compound & theory & radiative C$_{n}$ [10⁻¹³ cm³/s] \\
\hline
Ba dopant in Al$_{16}$Ga$_{20}$N$_{36}$ & HSE06 momentum matrix elements and transition energies & 0.187 \\
Mg dopant in Al$_{15}$Ga$_{18}$In$_{3}$N$_{36}$ & HSE06 momentum matrix elements and transition energies & 1.00 \\
C dopant in Al$_{13}$Ga$_{23}$N$_{36}$ & HSE06 momentum matrix elements and transition energies & 0.527 \\
Hg dopant in Al$_{8}$Ga$_{27}$In$_{1}$N$_{36}$ & HSE06 momentum matrix elements and transition energies & 0.642 \\
Sr–O in Ga32In4N36 & HSE06 momentum matrix elements and transition energies & 1.29 \\